Au at the Σ9 (114)[1-10] symmetric tilt grain boundary in bcc Mo, one solute atom per 0.84 nm² by r2SCAN (remark: this method missed its lab check) -> segregation energy at the most stable site, relative to a substitutional site in bulk Mo (negative = favorable segregation) -1.33 eV